Computed values

- MnCl2 (manganese dichloride) (space group #4), constrained to the CrCl2 lattice: HSE06 net magnetization 0.00 Bohr magnetons per atom
- RhCo2Ni (space group #25): r2SCAN net magnetization 1.34 Bohr magnetons per atom
- RhNi3Ag2 (space group Amm2): HISS net magnetization 0.48 Bohr magnetons per atom
- Sm4SbSe3 (space group #139): PBEsol net magnetization 2.87 Bohr magnetons per atom
- Hf3Cr2C2N3 (space group #107): M06-SX net magnetization 0.60 Bohr magnetons per atom
- TlPrCdSe3 (space group #63): PBEsol net magnetization 0.33 Bohr magnetons per atom
- Co4Cu3 (space group #139), under uniaxial strain of -3% in the [100] direction: vdW-DF-cx net magnetization 0.83 Bohr magnetons per atom
- MnFe6 (space group #12): PBEsol (remark: not the ground state; doubtful) net magnetization 0.13 Bohr magnetons per atom
- IrNi3Cu4 (space group #35): PBEsol net magnetization 0.12 Bohr magnetons per atom
- Zr3Co3Zn2Hg (space group #38), (001) biaxial strain, ε = -1.5%: PBEsol net magnetization 0.04 Bohr magnetons per atom
- Li2MoF6 (space group P312), -1% biaxial strain in the (0001) plane: PBEsol net magnetization 0.22 Bohr magnetons per atom
- USn3 (space group #123), (110) biaxial strain, ε = +4.5%: MGGAC net magnetization 0.00 Bohr magnetons per atom
- CoAu3In3Sn (space group #25), magnetic ordering: ferromagnetic: r2SCAN net magnetization 0.18 Bohr magnetons per atom
- Ni3Co4Al (space group #123): PBEsol net magnetization 0.92 Bohr magnetons per atom
- alpha-nickel molybdate, (100) plane strained biaxially by +2.4%, remaining dimensions unchanged: B3PW91 net magnetization 0.33 Bohr magnetons per atom
- Mg3HfTi2Cu6 (space group #65): HSE06 net magnetization 0.18 Bohr magnetons per atom